{"formula": "trigonal ordered Ga0.5Al0.5P", "sg": "P3m1, #156", "case": "-1% biaxial strain in the (0001) plane", "xc": "GGA-PBEsol", "static k value": 11}
{"formula": "Ga4AlP2As3", "sg": "Imm2", "case": "+2.4% biaxial strain in the (010) plane, other dimensions held", "xc": "GGA-PBEsol", "strong-absorption onset (α = 10 μm⁻¹) [eV]": 1.899, "reflectivity at 589 nm [%]": 39.35, "optical constant n at 589 nm": 4.255, "optical constant n at 193 nm": 1.089, "extinction coefficient k at 193 nm": 2.547}